First-principles data

Ga₂NAs in P3m1 / rMS-RPBEl / density of states within about 0.2 eV of the Fermi level 0.139 states/eV per atom